[HSE06+D3(BJ)] HfZr3SeTe7 (Pm): calculated E_gap = 0.00 eV
[r²SCAN] vacancy-ordered double perovskite rubidium hexabromoplatinate: calculated E_gap = 1.41 eV
[PBEsol] ruthenium diselenide (Pnnm): calculated E_gap = 0.61 eV [observed: RuSe2 (pyrite, Pa-3): optical gap 1.0 eV (polycrystal)]
[HSE12] PtHfSi (P63mc): calculated E_gap = 0.00 eV
[HSE06] Nb2CrCN2 (Immm), +3% biaxial strain in (010), no Poisson relaxation: calculated E_gap = 0.00 eV
[DD-RSH-CAM] TlNaO (R-3m): calculated E_gap = 2.38 eV
[HSE06] tin telluride (Pnma), at 2 gigapascals (remark: doubtful): calculated E_gap = 0.24 eV [observed: SnTe (rock salt) at ambient pressure: band gap 0.18 eV (300 K, direct)]
[PBEsol] AlNi6Zr (P4/mmm): calculated E_gap = 0.00 eV
[HSEsol] B3AlAsSb3 (R3m): calculated E_gap = 0.00 eV
[r2SCAN+D3(BJ)-ATM+SOC] GaAlAg2SSe3 (P1): calculated E_gap = 1.56 eV
[HSE06] Hf2N2Te (Immm): calculated E_gap = 1.44 eV
[HSE06] MgZnBaTe3 (Cmcm): calculated E_gap = 1.09 eV